Computed values

Task: estimate the r2SCAN with independent particles and HSE06's gap, where absorption reaches 1 per μm result for CaO₅Sn₂ in Pbam, No. 55 (remark: by direct transitions alone, 0.26 eV above the indirect gap).
Answer: photon energy at which absorption reaches 1 per μm 4.23 eV

Q: What does hybrid DFT (HSE06) give for As₂SrZn₂ in P3̄m1, No. 164?
A: The calculated least direct gap is 1.10 eV, the calculated band gap with spin-orbit coupling is 0.99 eV, the density is 5.40 g/cm³ and the energy above competing phases is -96 meV/atom.

Task: estimate the hybrid DFT (HSE06) result for ThCu2P2 in P-3m1.
Answer: magnetic moment 0.00 μB per atom

Task: estimate the Boltzmann equation in the hybrid HSE06 result for Bi2NiO6 in P42/mnm (temperature: 300).
Answer: mean width of the phonons, as a share of their frequency, at 300 K by the Boltzmann equation in HSE06 1.24 % and share of the lattice thermal conductivity that is tunnelling between modes at 300 K by the Boltzmann equation in HSE06 2.32 %